With time-dependent r²SCAN, we obtain for Ca₂IrO₆Ru (#14) a main peak position of the TDDFT energy-loss function of 36.8 eV.